## amorphous indium-gallium oxide (3:1 In:Ga), O atom (bonded to 2 In and 2 Ga; 3.20 Å from the defect) at an O vacancy holding two H (charge 0; as two H on metals; the missing O was bonded to 3 In and 1 Ga; nearest metals In at 2.1 Å, Ga at 2.2 Å, In at 2.3 Å, In at 2.4 Å and In at 3.3 Å)
HSE06 on r2SCAN geometries results
remark: such values missed their lab check; a learned potential made the glass
quadrupole coupling C_Q of ¹⁷O: 1.15 MHz

## AlH3(N(CH3)3) adsorbed on Al-terminated θ-CuAl2(001) precovered with 2.2 hfac per nm², 1.83 nm² cell, hfac: hexafluoroacetylacetonate
optB88-vdW//rev-vdW-DF2 results
remark: the same calculation in rev-vdW-DF2 missed its lab check on clean surfaces; the surface itself rearranges; the layer rearranges into a lower form than its reference; the layer has a lower arrangement that the search missed; the search may have missed a lower arrangement of the layer; the clean surface's cell may differ in width
change in adsorption energy from the clean surface (positive if weaker): -0.45 eV

## [WO2F(OH)3]3− in water, distorted octahedral, doublet
ωB97M-V/SMD//B3LYP-D4 with no outer waters results
Wiberg bond order from W to F: 0.34
lowest Wiberg bond order from W to oxo: 1.23
highest Wiberg bond order from W to oxo: 1.43
lowest Wiberg bond order from W to hydroxide: 0.41
highest Wiberg bond order from W to hydroxide: 0.53

## interstitial H in non-crystalline Sn-Zn oxide of metal ratio Sn:Zn = 1:2, 154-atom sample no. 2
HSE06 + transition-state theory with r2SCAN prefactors results
remark: a learned potential made the glass; the activation energy is too high, to judge by measurements on In-Ga-Zn oxides
log10 of the defect's diffusivity in cm²/s (charge +1, at 100 °C): -16.1
log10 of the defect's diffusivity in cm²/s (charge +1, at 200 °C): -12.7
log10 of the defect's diffusivity in cm²/s (charge +1, at 300 °C): -10.5
log10 of the defect's diffusivity in cm²/s (charge +1, at 400 °C): -9.0

## luzonite AlGa3As4 (space group P-43m, #215), Co_i defect, an ordered alloy
G0W0@r2SCAN + r2SCAN relaxation energies results
remark: a lower state may be missing; less sure for a partly filled d or f shell; a charge may not be stable; not converged with the cell's size; not checked against measurements
transition level above valence band (0/-1): 1.75 eV

## Mg-doped layered hexagonal BeO (25% of cation sites, layers held flat), stress-free, one quasi-random Be36Mg12O48 cell
DFT (LDA) results
remark: not checked against measurements
lattice constant a: 2.869 Å
lattice constant c: 4.487 Å

## the reaction CHOH* → HCO* + H* on Al/Ru-terminated RuAl(110)
RPBE//rev-vdW-DF2 results
remark: further bonds break past the saddle
activation barrier from the adsorbed reactant: 0.56 eV

## Mg and Zr co-doped wurtzite AlN (16.7% and 16.7% of cation sites, respectively), (0001) film at +3% biaxial strain, one quasi-random Al32Mg8Zr8N48 cell, uniform polarization reversal through the layered hexagonal structure
DFT-r2SCAN results
remark: not checked against measurements
switching barrier: 99.9 meV per formula unit
energy of the reversed state relative to the start, with the dopants left in place: -5.7 meV per formula unit
spontaneous polarization (half the charge switched along c): 95.3 μC/cm²

## (001)-oriented polar orthorhombic Hf0.5Zr0.5O2 (space group Pca2_1) between short-circuited titanium-terminated TiN(111) electrodes, 8 cation planes thick, ordered alloy, rock-salt TiN strained to fit the film, single domain, polarization counted from cubic fluorite, with Ge in place of all the outermost cations at its top interface, polarized toward the top interface
r2SCAN+rVV10 results
remark: not checked against measurements; an interface reacted
out-of-plane zero-field polarization of the structure in the film's middle (counted from cubic fluorite): 60.6 μC/cm²
electric displacement field in the film's middle: 62.4 μC/cm²
out-of-plane strain in the film's middle (relative to the bulk at the same in-plane lattice): -0.4 %

## clean (100)-oriented MgO surface, surface Mg atom (bonded to 5 O, and to Cl of the adsorbate; level with the adsorbate-free surface's top heavy atom) beside the adsorbed product of the step Si2Cl6 → SiCl3* + SiCl3* (SiCl3 = trichlorosilyl), coverage 0.71 per nm²
HSE06 ΔSCF on r2SCAN+rVV10 geometries results
remark: its lab check passed, but had no case like this; the product may have lower forms
core-level Mg 2p3/2 binding-energy shift (relative to the substrate's own line): 0.95 eV

## low-quartz SiO2 (0001) surface capped with F at 9.7 atoms per nm², etch step (*O)SiF3 + HF(g) + NH3(g) → *OH + NH3(g) + SiF4(g) (HF breaking the last Si-O back bond, with NH3 as the proton's relay; once the site has reacted with 1 HF), 1.44 nm² cell
HSE06-D3(BJ)//r2SCAN+rVV10 results
remark: one edge is a state of the slab's back
calculated gap of the thin slab with its surface states (before the step): 7.73 eV
highest occupied level of the slab (before the step, relative to vacuum): -10.20 eV
lowest unoccupied level of the slab (before the step, relative to vacuum): -2.46 eV
calculated gap of the thin slab with its surface states (after the step, with any gaseous product gone): 7.66 eV
highest occupied level of the slab (after the step, with any gaseous product gone, relative to vacuum): -9.96 eV
lowest unoccupied level of the slab (after the step, with any gaseous product gone, relative to vacuum): -2.30 eV

## otherwise clean GaSb(110), reaction H* + H* → H2(g) (recombinative desorption) at two top atoms that face each other across a trough (Ga-H and Sb-H), 1.58 nm² cell
transition-state theory on ωB97M-V//r2SCAN+rVV10 results
remark: r2SCAN+rVV10 missed its lab check on barriers
log10 of the rate constant of crossing the barrier in s⁻¹ (400 °C): 5.6
log10 of the rate constant of crossing the barrier in s⁻¹ (550 °C): 7.0
log10 of the rate constant of crossing the barrier in s⁻¹ (700 °C): 7.9

## amorphous indium-zinc oxide (1:3 In:Zn), O atom (bonded to 2 In and 2 Zn at 1.99 to 2.29 Å), defect-free, quenched sample 7
HSE06 on r2SCAN geometries results
remark: such values missed their lab check; a learned potential made the glass
quadrupole coupling C_Q of ¹⁷O: 2.80 MHz

## the reaction NbF5* → NbF4* + F* on Si-terminated NbSi2(10-12) precovered with 13.7 Si per nm², 1.53 nm² cell
harmonic transition-state theory on rev-vdW-DF2 results
remark: this method missed its lab check on clean surfaces' barriers; a ligand has nearly left the adsorbed molecule; the layer has a lower arrangement that the search missed; may be too fast, as any rise to the separated fragments isn't counted
log10 of the forward rate constant in s⁻¹ (200 °C): 12.1
log10 of the forward rate constant in s⁻¹ (300 °C): 12.2
log10 of the forward rate constant in s⁻¹ (400 °C): 12.2

## monoclinic ZrO2 (space group P21/c), Ni on Zr's site, net spin 1 μB at charge +1 and 2 μB at charge 0
HISS results
remark: the same atoms are lower as another defect; a lower electronic state was found; the host also self-traps holes; such values missed their lab check
vertical photoionization energy (hole release from charge +1): 2.22 eV

## HfZrO4 (hafnium zirconate) (space group Pc, #7), N_O defect, on the O site with 2 Hf + 2 Zr neighbours at a mean 2.19 Å, net spin 0 μB at charge +7 and 1 μB at charge +6, in a metastable form at charge +6
HISS results
remark: it has rearranged away from the named sites; one charge is never the lowest (negative U); an unsure charge correction; a lower structure may be missing; such values missed their lab check
vertical emission energy if radiative (electron capture at charge +7): 0.98 eV
vertical photoionization energy (electron release from charge +6): 3.37 eV

## amorphous InGaZnO4 of low density (4.75 g/cm³), In atom (bonded to 5 O; 3.78 Å from the defect) at interstitial H (charge -1; as a hydroxyl; nearest metals In at 2.5 Å, Zn at 2.7 Å, Zn at 2.7 Å, In at 3.6 Å and Ga at 3.6 Å)
LAK on r2SCAN geometries results
remark: such values missed their lab check, which had only other elements; a learned potential made the glass; metals trap two of the electrons, and in HSE06 such forms are almost never as stable as charge +1; the sign means little, as η is near 1
quadrupole coupling C_Q of ¹¹⁵In: -259 MHz

## 4H-carborundum (space group P63mc, #186), Cl_C–Ga_Si pair, 4H polytype, charge -1, spin 1/2, on the hexagonal site of C and the hexagonal site of Si, about C1 symmetry, nucleus: Si with 4 C at 1.89 Å and 1 Si at 2.63 Å, 2.63 Å from the atom with the most spin
DFT-HSE06 results
remark: rough, as it's sensitive to the k-mesh; the isotropic part lacks core polarization
principal ²⁹Si hyperfine value (smallest in size): -19.1 MHz
principal ²⁹Si hyperfine value (middle in size): -19.3 MHz
principal ²⁹Si hyperfine value (largest in size): -23.7 MHz

## ZnMgSe2 (space group P-4m2, #115), Cu_i defect, an ordered alloy, with the pure elements as reservoirs
r2SCAN+rVV10 with HSE06 band edges results
remark: a lower state may be missing; not checked against measurements
formation energy with Fermi level in mid gap: 1.03 eV
most stable charge with Fermi level in mid gap: 1 e

## gaseous PtHBrCl2(CO)
ωB97X-D3(BJ) results
dipole moment: 4.00 D

## CH3CH(CH3)OH adsorbed on Ir(111) precovered with 1.9 hfac per nm², 1.61 nm² cell, hfac: hexafluoroacetylacetonate
optB88-vdW//rev-vdW-DF2 results
remark: the same calculation in rev-vdW-DF2 missed its lab check on clean surfaces
adsorption energy (negative if bound): -1.16 eV

## O_i in amorphous In2O3, at a site where it rests at charge 0 as a peroxide ion, with O bonded to In at 2.12 Å, In at 2.20 Å, and O bonded to In at 2.17 Å, In at 2.21 Å
DFT-r2SCAN results
remark: a learned potential made the glass; not checked against measurements, and a related check on crystals missed; a single hole may be bound too weakly; one site in one model; includes a lasting rearrangement of the glass
transition level below conduction band (0/-1): 0.76 eV
transition level below conduction band (-1/-2): 0.77 eV
transition level above valence band (0/-1): 0.30 eV
transition level above valence band (-1/-2): 0.28 eV

## monoclinic hafnium(IV) oxide, S_O–Vac_O pair, on the O site with 3 Hf neighbours at a mean 2.08 Å and the O site with 3 Hf neighbours at a mean 2.08 Å, net spin 0 μB at charge +2 and 1 μB at charge +1, in a metastable form at charge +1
DFT-r2SCAN results
remark: it has rearranged away from the named sites; such energies were too low in their lab check
vertical emission energy if radiative (electron capture at charge +2): 0.16 eV
vertical photoionization energy (electron release from charge +1): 2.15 eV

## single Ag atom adsorbed on the Cu(110) surface at a biaxial tensile strain of 1.5%
RPBE results
remark: not checked against measurements
hopping diffusion barrier in the easiest direction: 0.226 eV
hopping diffusion barrier in the second easiest direction: 0.762 eV
barrier for exchange with a surface atom: 0.428 eV